DFT results

According to r²SCAN+rVV10, trigonal Zn5CdSe3Te3 in No. 156 has a hole mass (harmonic mean over directions) of 0.333 m_e. According to GLLB-SC, trigonal CdF2 (cadmium fluoride) in No. 152 (remark: doubtful) has a hole mass (harmonic mean over directions) of 3.765 m_e. According to DFT (LDA), rhombohedral AgAlO2 (silver aluminate) in No. 166 (remark: doubtful) has a hole mass (harmonic mean over directions) of 1.269 m_e. At the DFT-PBEsol level, monoclinic Ge2SiN4 in No. 9 (ε_biax = -1.5% in the (010) plane) (remark: doubtful) shows a hole mass (harmonic mean over directions) of 1.222 m_e and an energy relative to the unstrained cell of 7.638 meV/atom. At the DFT-PBE level, Sr2ZrPbO6 in P4/mmm (remark: doubtful) shows a hole mass (harmonic mean over directions) of 0.844 m_e. At the DFT-PBEsol level, In2GaAlO6 in R3 shows a hole mass (harmonic mean over directions) of 1.866 m_e. According to GLLB-SC, monoclinic ZrBr4 (zirconium tetrabromide) in No. 13 (ε_biax = +1.5% in the (001) plane) (remark: doubtful) has a hole mass (harmonic mean over directions) of 1.301 m_e. At the DFT-PBEsol level, Cs2YAgCl6 in Fm-3m (-2% biaxial strain in the (001) plane) shows a hole mass (harmonic mean over directions) of 0.768 m_e, an energy relative to the unstrained cell of 4.186 meV/atom and a mean in-plane stress, positive in tension of -1.159 GPa. At the DFT-PBE level, monoclinic Ta2LuYO8 in No. 3 shows a hole mass (harmonic mean over directions) of 3.040 m_e. According to GLLB-SC, cubic zinc indium sulfide in No. 227 has a hole mass (harmonic mean over directions) of 0.975 m_e. At the DFT-r2SCAN level, rhombohedral Al2PSb in No. 160 ([1-100]–[11-20] shear strain: +3.6%) shows a hole mass (harmonic mean over directions) of 0.245 m_e, an energy relative to the unstrained cell of 4.339 meV/atom and a shear stress of 1.560 GPa. At the DFT-PBE level, orthorhombic Ga2AlP2As in No. 44 shows a hole mass (harmonic mean over directions) of 0.210 m_e. According to revPBE, cubic YNaRb2F6 in No. 225 (lattice parameters set to Cs2NaYF6 values) (remark: doubtful) has a hole mass (harmonic mean over directions) of 5.741 m_e. At the DFT-PBEsol level, MgHgSe2 in Pm (+0.5% biaxial strain in the (001) plane) shows a hole mass (harmonic mean over directions) of 0.456 m_e, an energy relative to the unstrained cell of 0.303 meV/atom and a mean in-plane stress, positive in tension of 0.371 GPa. According to DFT-PBE, cubic perovskite PbKCl3 has a hole mass (harmonic mean over directions) of 0.209 m_e, a shear modulus (Hill average) of 8.15 GPa, a Young's modulus (Hill average) of 21.79 GPa, an elastic constant C11 of 51.59 GPa and an elastic constant C12 of 7.46 GPa. At the r²SCAN+D3(BJ) level, monoclinic Mo2W2SSe7 in No. 6 (ε_biax = +4.5% in the (001) plane) shows a hole mass (harmonic mean over directions) of 0.682 m_e, an energy relative to the unstrained cell of 55.93 meV/atom and a mean in-plane stress, positive in tension of 9.329 GPa. At the r²SCAN+rVV10 level, a freestanding sheet of GaTe (gallium telluride) (in-plane ε_xx = ε_yy = -2%) shows a hole mass (harmonic mean over directions) of 0.194 m_e. According to DFT-PBEsol, tetragonal NbTaO5 in No. 107 (remark: doubtful) has a hole mass (harmonic mean over directions) of 1.454 m_e. At the DFT-PBEsol level, Ga4AlP5 in I-4 shows a hole mass (harmonic mean over directions) of 0.236 m_e. According to DFT-PBEsol, a sheet of Zr2S3Se (+0.8% biaxial strain in its plane) (remark: doubtful) has a hole mass (harmonic mean over directions) of 1.813 m_e. According to DFT-PBE, Zr3TiO8 in Amm2 (remark: doubtful) has a hole mass (harmonic mean over directions) of 1.775 m_e. At the DFT-PBE level, cubic CaY2S4 in No. 227 (remark: doubtful) shows a hole mass (harmonic mean over directions) of 0.898 m_e. At the GLLB-SC level, monoclinic AlGa3O6 in No. 8 (ε_biax = +0.5% in the (100) plane) (remark: doubtful) shows a hole mass (harmonic mean over directions) of 4.260 m_e. At the DFT-PBE level, α-sodium hydroxide in No. 63 (-1% strain applied along the [100] axis) (remark: doubtful) shows a hole mass (harmonic mean over directions) of 2.228 m_e. At the DFT-r2SCAN level, a sheet of Hf2SnS3Se3 (-1.5% biaxial strain in its plane) shows a hole mass (harmonic mean over directions) of 0.250 m_e, an energy relative to the unstrained cell of 5.689 meV/atom and a mean in-plane stress, positive in tension of -1.495 N/m. According to DFT-PBE, monoclinic AlY2BN4 in No. 8 (pressure: 5 GPa) has a hole mass (harmonic mean over directions) of 1.857 m_e. According to rVV10, In3B4N7 in Cm (at 2 GPa) has a hole mass (harmonic mean over directions) of 1.546 m_e. According to DFT-PBEsol, trigonal SrCeO3 (strontium cerate) in No. 156 has a hole mass (harmonic mean over directions) of 2.970 m_e. According to RPBE, rhombohedral NbTaLi2O6 in No. 146 has a hole mass (harmonic mean over directions) of 1.857 m_e. According to DFT-PBE, Mg4ZnO5 in Immm has a hole mass (harmonic mean over directions) of 2.118 m_e. According to vdW-DF, Li2VNbO6 in Fm-3m (remark: doubtful) has a hole mass (harmonic mean over directions) of 1.612 m_e. According to DFT-PBE, YGa2AlN4 in P-42m has a hole mass (harmonic mean over directions) of 1.242 m_e.